Calculated properties

r2SCAN meta-GGA predicts that the Ni-Mn-Ga compound Ni2MnGa (space group Fm-3m, No. 225) has a magnetic moment per atom of 1.18 Bohr magnetons per atom. In the lab, Ni2MnGa (Fm-3m) shows a saturation moment per atom of 1 μB (bulk samples).

r²SCAN+rVV10 predicts that the Ru-Co compound Ru3Co (space group Imm2, No. 44) has a magnetic moment per atom of 0.32 Bohr magnetons per atom.

DFT (PBEsol) predicts that the Ni-Rh-Pd-Ga compound NiRhPdGa (space group F-43m, No. 216) (+2% equibiaxial strain in (001), other strain components zero) has a magnetic moment per atom of 0.21 Bohr magnetons per atom.

DFT-LDA predicts that Pb2MnReO6 (space group Fm-3m) (remark: doubtful) has a magnetic moment per atom of 0.20 Bohr magnetons per atom.

PBEsol+SOC gives gadolinium nickel aluminum silicide (Gd2NiAl4Si2) (space group I4/mmm, No. 139) a magnetic moment per atom of 1.55 Bohr magnetons per atom.

MS-B86bl predicts that barium lanthanum iron oxide (BaLaFe2O5) (space group P4/mmm, No. 123) (ferromagnetically ordered) has a magnetic moment per atom of 0.91 Bohr magnetons per atom.

rev-vdW-DF2 gives CuZrF6 (space group P-3) a magnetic moment per atom of 0.12 Bohr magnetons per atom.

DFT (PBEsol) predicts that the Co-Ni compound Co4Ni (space group Immm, No. 71) ((100) biaxial strain, ε = -2%) has a magnetic moment per atom of 1.39 Bohr magnetons per atom.

r2SCAN meta-GGA predicts that cubic Mn3Ga (space group Fm-3m) (at 1.5 GPa) (remark: doubtful: the cell isn't fully relaxed) has a magnetic moment per atom of 0.53 Bohr magnetons per atom. In the lab, Mn3Ga (cubic D0_3, Fm-3m) shows a saturation moment per atom of 0.133 μB (film, 300 K, on V-buffered MgO, possible atomic disorder).

r2SCAN meta-GGA predicts that the Mn-Cu-Al compound MnCu4Al5 (space group P4/mmm, No. 123) has a magnetic moment per atom of 0.24 Bohr magnetons per atom.

r2SCAN meta-GGA gives InCrBF6 (space group P1, No. 1) (uud state) a magnetic moment per atom of 0.15 Bohr magnetons per atom.

HSE06 hybrid DFT predicts that the Ra-Mn-Bi compound RaMn2Bi2 (space group I4/mmm, No. 139) (remark: not the ground state) has a magnetic moment per atom of 1.93 Bohr magnetons per atom.

HSE06 hybrid DFT gives lead zinc rhenium oxide (Pb2ZnReO6) (space group I4/m, No. 87) a magnetic moment per atom of 0.10 Bohr magnetons per atom.

DFT (PBEsol) gives Ca2Co2Cu (space group Immm) a magnetic moment per atom of 0.34 Bohr magnetons per atom.

DFT (PBEsol) predicts that LaMnSbO6 (space group P312, No. 149) (+2% equibiaxial strain in (0001), other strain components zero) has a magnetic moment per atom of 0.33 Bohr magnetons per atom.

PBEsol+SOC gives KNaLiNiO2 (space group I-4m2, No. 119) a magnetic moment per atom of 0.17 Bohr magnetons per atom.

HSE06 hybrid DFT gives calcium iron boride (CaFe2B2) (space group I4/mmm, No. 139) a magnetic moment per atom of 0.00 Bohr magnetons per atom.

HSE06 hybrid DFT predicts that the Hf-Pd-Ni-Ga compound HfPdNiGa (space group F-43m, No. 216) (at the lattice parameters of TiPdNiGa) has a magnetic moment per atom of 0.00 Bohr magnetons per atom.

HSE06 hybrid DFT predicts that MoFeGa (space group Imm2) (spins parallel) (remark: doubtful: it relaxed to a cell whose proportions differ from the given one's by over 8%) has a magnetic moment per atom of 0.87 Bohr magnetons per atom.

HSE06 hybrid DFT predicts that Ba2CoPO6 (space group Fm-3m, No. 225) (AFM stacking of FM (001) layers) has a magnetic moment per atom of 0.00 Bohr magnetons per atom.

DFT (PBEsol) predicts that SmIr3B (space group Pm-3m) has a magnetic moment per atom of 1.01 Bohr magnetons per atom.

LDA (VWN) predicts that the Hf-Ir-Co compound Hf6IrCo (space group I4/mmm, No. 139) has a magnetic moment per atom of 0.04 Bohr magnetons per atom.

r2SCAN meta-GGA predicts that the Ir-Mn-Ag compound IrMn3Ag2 (space group Pm, No. 6) ((001) biaxial strain, ε = -3%) has a magnetic moment per atom of 0.64 Bohr magnetons per atom.

DFT (PBEsol) predicts that thallium cobalt tin telluride (Tl2CoSnTe4) (space group I-42m, No. 121) has a magnetic moment per atom of 0.00 Bohr magnetons per atom.